Calculated properties

Task: estimate the r2SCAN+rVV10 result for lone tin atom on a free-standing one-layer 1T-HfS2 membrane with one missing S atom in the top face (adatom site after deposition from below).
Answer: electrons lost by Sn according to Bader charge analysis 0.74 e, minimum Sn–S distance 2.60 angstrom and minimum Sn–Hf distance 3.04 angstrom

Q: What does r2SCAN give for an extra Cd atom in organosilicate glass (SiCOH) with CH2 as a quarter of its bridges (charge 0, mean over cells) (remark: the glass is a bond-switching model)?
A: The Bader net charge qB of Cd at the initial site of the migration path is 0.08 e, the M_tot at the migration IS is 0 μB, the Cd nearest-neighbor distance before migration is 3.26 angstrom and the strain energy of the amorphous host at the initial state of the hop is 0.00 eV.

Task: estimate the rev-vdW-DF2 result for the elementary step TiCl2* → TiCl* + Cl* over the silicon-terminated (021) facet of C49-phase TiSi2 (axis convention a < c < b).
Answer: TS Ti···Cl distance (bond cleavage) 3.16 angstrom, magnitude of the TS imaginary frequency with the slab atoms held fixed 55 1/cm, q_ads(TS), net Bader charge 0.01 e and ZPE correction to Ea,fwd -0.01 eV

Task: estimate the harmonic transition-state theory on r2SCAN+rVV10//rev-vdW-DF2 result for the reaction HCOOH* + F* → HCOO* + HF* on Mo(321) (remark: the same calculation in rev-vdW-DF2 missed its lab check on barriers).
Answer: log10 of the forward rate constant in site⁻¹ s⁻¹ at 200 °C and unit coverages 4.4, log10 of the forward rate constant in site⁻¹ s⁻¹ at 300 °C and unit coverages 5.8, log10 of the forward rate constant in site⁻¹ s⁻¹ at 400 °C and unit coverages 6.8 and log10 of the reverse reaction rate per site in s⁻¹ at unit coverages and 300 °C 12.0

Task: estimate the optB88-vdW//r2SCAN+rVV10 result for MoO2Cl2 adsorbed on a full inhibitor layer of butylphosphonic acid (bound by BuPO3H2 → PC4H10O3* + ½ H2; 5.4 per nm²) on clean tungsten (110) surface (1.48 nm² periodic slab model) (remark: not checked against measurements; the adsorbed precursor is ionized, so this holds only at about one per cell).
Answer: ΔE_ads for the molecularly adsorbed state (negative = stable) -1.13 eV

Q: What does LAK on r2SCAN geometries give for an In atom (neighbours O at 2.08, 2.12, 2.15, 2.16 and 2.24 Å; nearest metal Zn at 3.17 Å; 2.75 Å from the defect) at interstitial H (charge 0; as H on metal; nearest metals Zn at 1.8 Å, In at 2.3 Å, In at 2.8 Å, Zn at 3.0 Å and Ga at 3.1 Å) in amorphous In-Ga-Zn oxide (In:Ga:Zn = 3:1:2) (remark: a learned potential made the glass; the structure isn't a minimum in HSE06; this form is never the stable one in HSE06)?
A: The s contribution to the local spin moment in the PAW sphere is -0.003 electrons, the atomic p spin population (PAW sphere) is -0.003 electrons and the nd↑ − nd↓ in the atom's PAW sphere is -0.001 electrons.

Q: What does PBE0-D3(BJ) give for the gas-phase reaction InH2(CF3) → InH(CF3) + H?
A: The reactant In-H distance to the leaving group is 1.714 angstrom, the total bond order to the leaving ligand (Wiberg-Mayer analysis) is 0.93, the relaxed force constant (1/compliance constant) of the scissile bond is 197 N/m, the atoms-in-molecules (AIM) charge on the leaving ligand in the reactant is -0.33 e and the electronic dissociation energy with fragments kept at their geometries in the reactant is 299 kJ mol⁻¹.

Task: estimate the CCSD(T)//PBE0-D3(BJ) result for the gas-phase reaction BF3 + NH3 → BF2(NH2) + HF (remark: not checked against measurements; the barrier from the reactants' complex may be much higher).
Answer: single-step enthalpy barrier at 298 K from separated reactants 68.6 kJ mol⁻¹

Q: What does optB88-vdW//rev-vdW-DF2 give for the reaction Cu(CF3C(O)CC(CF3)O)(hfac)* → Cu(hfac)* + CF3C(O)CC(CF3)O* on Al-terminated θ-CuAl2(001) (hfac: hexafluoroacetylacetonate) (remark: this method puts whole depositions too far uphill)?
A: The reaction energy with each species adsorbed separately is -0.99 eV.

Task: estimate the r2SCAN + T-matrix and Boltzmann transport result for Mn at the Si position in 4H-carborundum (4H polytype, quasi-cubic Si site, q = +1, spin moment 2 μB, without phonon-carrier scattering, isotropic average) (remark: this method missed its lab check on dopants that give free carriers; the defect's scattering is probably a little low; leaves out scattering by the defect's spin or reorientation).
Answer: κph (T = 300 K, n_def = 1 × 10¹⁷ cm⁻³) 428 W m⁻¹ K⁻¹, phonon thermal conductivity at 300 K and a defect density of 1 × 10¹⁸ cm⁻³ 421 W m⁻¹ K⁻¹, 300 K lattice thermal conductivity at a defect density of 1E19 cm-3 374 W m⁻¹ K⁻¹, lattice contribution to the thermal conductivity at 300 K with 1 × 10²⁰ defects per cm³ 238 W m⁻¹ K⁻¹ and kL (300 K, defect conc. 1e21 cm⁻³) 110 W m⁻¹ K⁻¹

Task: estimate the RPBE//r2SCAN+rVV10 result for the reaction SiH2Cl* → SiHCl* + H* (decomposition of an adsorbed fragment; the group's H moves to a surface Si atom that is two bonds from its site, and its Si atom bonds to a surface Si atom that is bonded to its site) at two neighbouring rebonded atoms at a step's foot (Si-SiH2Cl and Si-Cl) on otherwise clean Si(001)-(2×1) with rebonded SB step edges (4.73 nm² simulation cell) (remark: r2SCAN+rVV10 missed its lab check on barriers; a bare dimer is flat rather than buckled in some state; its electronic state is in doubt; the steps were kept buckled, though a level form with spins is lower in some methods).
Answer: activation barrier 0.62 eV, backward reaction barrier 0.99 eV and overall energy barrier (largest rise from any state to a later one) 0.67 eV

Q: What does r2SCAN give for a Ga atom (bonded to 4 O at 1.84 to 1.86 Å) in amorphous In-Ga-Zn oxide (In:Ga:Zn = 1:2:1) (defect-free, quenched sample 3) (remark: such values missed their lab check; a learned potential made the glass)?
A: The ⁷¹Ga QCC (C_Q) is 10.6 MHz and the EFG asymmetry parameter η is 0.47.

Q: What does DD-RSH-CAM give for Be at the Al position in aluminium nitride (AlN) (remark: this method missed its lab check on levels)?
A: The zero-phonon line for electron capture in charge state 0 is 4.64 eV, the lattice relaxation energy for electron capture by the 0 charge state is 1.25 eV, the avg. phonon energy (e⁻ capture at q = 0) is 64 meV, the lower-bound Huang-Rhys factor for capture of an electron by the defect with charge 0 is 19.5, the classical electron capture barrier for charge state 0 is 2.29 eV and the Eem (radiative e⁻ capture, initial charge 0) is 3.39 eV.

Q: What does r2SCAN give for C at the O position next to interstitial Ga in monoclinic gallium sesquioxide (charge +1, at a 3-fold site of O and a 4-fold site of Ga, C1 but nearly Cs symmetry, local vibrational mode: the only one) (remark: its lab check passed, but had no case like this)?
A: The Δω_harm (¹²C→¹³C at defect C) is -32.0 1/cm.

Q: What does rev-vdW-DF2//r2SCAN+rVV10 give for PF5 adsorbate on a hydroxylated α-Al2O3(0001) surface with a bridging OH coverage of 15.3 per nm² (coverage 0.73 per nm², reacted: split into POHF4 (with OH from the surface, unbound) and F (on Al), 1 P-F bond opened) (remark: not checked against measurements; other products may be lower)?
A: The reactive adsorption energy from the gas (negative if exothermic) is -1.66 eV.

Q: What does binary-encounter-Bethe (BEB) theory on Hartree-Fock orbitals with an ωB97M-V threshold give for gaseous SiCpCl3 (name: trichloro(cyclopentadienyl)silane) (remark: not checked against measurements)?
A: The total electron-impact ionization cross section at the peak is 21.7 Å² and the position of the maximum in the electron ionisation cross-section is 73 eV.

Task: estimate the binary-encounter-Bethe (BEB) theory on Hartree-Fock orbitals with an ωB97M-V threshold result for gaseous AlMeBr (name: bromo(methyl)aluminium) (remark: not checked against measurements).
Answer: kiz (Maxwellian, Te = 2 eV) 6.3e-16 m³/s, kiz (Maxwellian, Te = 3 eV) 3.8e-15 m³/s, kiz (Maxwellian, Te = 5 eV) 2e-14 m³/s and kiz (Maxwellian, Te = 10 eV) 8.9e-14 m³/s

Q: What does ωB97M-V/SMD//B3LYP-D4 give for the second intermediate in the aqueous cleavage of the Ga-N bond of Ga(OH)2(H2O)-NHGa(OH)2(H2O) (a cluster model of GaN) by HF2⁻ with NH4⁺ (3 further explicit waters, etchant at 1 mol/L, its parts already together, a path on which the metal first binds the new group; at this point: with the bond whole and a new group other than water on the metal)?
A: The Ga-N WBO (bond to leaving group) is 0.52, the IAO-derived charge of the gallium center is 1.37 e and the charge of the departing N atom in the intrinsic atomic orbital basis is -0.95 e.

Task: estimate the r2SCAN result for C on O's site next to W on Hf's site in monoclinic HfO2 [P21/c] (charge -2, at a 4-fold site of O, C1 symmetry, atom: the defect's C, with 1 W and 3 Hf as neighbours).
Answer: largest eigenvalue of the on-site force-constant matrix (all other atoms held fixed) 29.5 eV/Å², middle eigenvalue of the on-site force-constant matrix with all other atoms held fixed 17.8 eV/Å² and smallest eigenvalue of the on-site force-constant matrix with all other atoms held fixed 14.7 eV/Å²

Task: estimate the rev-vdW-DF2 on r2SCAN+rVV10 geometries result for one NH3 molecule in amorphous SiBCN with 8% H (modelled as Si28B24N54C8H10) (at one cell's lowest site, centred 1.95 Å from the nearest atom of the undisturbed glass, closest contact N to B 1.61 Å) (remark: not checked against measurements; the glass is a bond-switching model; for the intact gas, which may also react with the glass).
Answer: ΔE_sol (free gas → dissolved state, negative if exothermic) -0.94 eV

Q: What does HSE06-D3(BJ)//r2SCAN+rVV10 with a ωB97M-V cluster correction give for the etch step (*O)3Si(OH) + HCl(g) → (*O)3SiCl + H2O(g) (HCl replacing OH) on amorphous SiO2 with a free OH density of 1.4 nm⁻² (Si site with initial Si-O bond lengths of 1.62, 1.64, 1.64 and 1.66 Å, cleavage of the 1.62 Å bond, 1.45 nm² surface cell) (remark: not checked against measurements; one patch of a glass that a learned potential made; one site of one small amorphous model; other bonds change too; the surface is metastable, as it has a lower form)?
A: The overall reaction energy (isolated reactants to isolated products) is 0.12 eV, the ΔE (separated reactants → adsorbed products) is -0.22 eV and the desorption energy of the gas-phase product is 0.33 eV.

Task: estimate the r2SCAN result for a Zn atom (bonded to 4 O; 2.90 Å from the defect) at an O vacancy holding one H (charge +1; as H on metal; the missing O was bonded to 4 Zn; nearest metals Zn at 1.8 Å, Zn at 1.8 Å, Zn at 2.4 Å, Zn at 2.9 Å and Zn at 3.1 Å) in indium zinc oxide (amorphous, 1 In per 5 Zn) (remark: such values missed their lab check; a learned potential made the glass).
Answer: ⁶⁷Zn quadrupole coupling constant (C_Q) 16.0 MHz and EFG asymmetry parameter η 0.69

Q: What does scalar-relativistic ωB97M-V give for an isolated pair of neutral Ca and Rh atoms (lowest electronic state found, relative to the separate atoms) (remark: not checked against measurements)?
A: The pair potential V(r) at r = 2 Å is -1.258 eV.

Task: estimate the r2SCAN result for an O atom (bonded to 4 In; 3.10 Å from the defect) at an O vacancy (charge 0; the missing O was bonded to 4 In; nearest metals In at 1.6 Å, In at 1.8 Å, In at 2.4 Å, In at 2.5 Å and In at 3.7 Å) in amorphous In2O3 (a-In2O3) (remark: not checked against measurements; a learned potential made the glass; with the core hole its sign may differ).
Answer: initial-state O 1s core-level binding energy shift relative to the O average in the defect-free film 0.30 eV and initial-state O 1s core-level shift (CLS) from the same atom's binding energy in the pristine structure 0.10 eV